Computed values

According to hybrid DFT (HSE06), Ag2BaGeS4 [I-42m] has a Nv*K* for holes (HSE06) of 1.0, a HSE06 hole effective mass along the lightest direction of 0.48 m_e, a largest principal hole effective mass (HSE06) of 0.84 m_e, a smallest HSE06-calculated vertical energy distance from the hole band to the next band near the VB edge of 1.39 eV, an assured HSE06 complexity factor for holes of 1.0 and an assured HSE06 hole DOS effective mass of 0.56 m_e. At the DFT (r2SCAN) level, YNdB2N4 [R32] shows a shear modulus μ of 75 GPa and an E-modulus of 196 GPa. At the RPBE level, the (310) surface of Nb4N5 [I4/m] shows a RPBE adsorption energy of H of -0.12 eV. According to DFT (r2SCAN), V(Ir)^0 in GaIr2 [P4/mmm] (Ir-rich) has an energy of formation of 0.8 eV. According to the study of a defect (r2SCAN+rVV10, against HSE06's band edges), Ag(Cd) in Al2CdSiP4 [Pc] has a defect formation enthalpy at mid-gap EF under the growth conditions most favourable to the defect of 0.29 eV. At the DFT (r2SCAN) level, MgTi3O6 [R3] (no spin) shows a cell volume per atom of 10 Å^3/atom. According to the study of doping limits (r2SCAN+rVV10, against HSE06's band edges), Tb5CsS8 [C2/m] has an n-type Fermi-level pinning position below the conduction band edge of -0.55 eV, a p-type pinning level E_pin − E_VBM of 0.50 eV and a minimum of the electron and hole doping limits of -0.55 eV. According to hybrid DFT (HSE06), TaGa2SbO8 [Imm2] has a theoretical lowest direct bandgap of 4.17 eV and a theoretical energy gap including spin-orbit interaction of 4.18 eV.